Simulation summary

| formula | space group | case | method | cell volume per atom [Å³ per atom] |
|---|---|---|---|---|
| tetragonal Au6LaSi2 | No. 123 | - | HSE | 18.6 |
| RaAs2O6 | P-31m | +2.4% uniaxial strain along [1-100] | HSE | 14.1 |